First-principles data

compound & symmetry & case & theory & density of states within about 0.2 eV of the Fermi level [states/eV per atom] \\
\hline
Zn2Ag3Mg3(100) slab & Immm & 5.0 Å slab & HSEsol & 0.401 \\
Ru4Rh5 & I4/mmm & (110) surface, 11.3 Å film & r²SCAN+rVV10 & 1.253 \\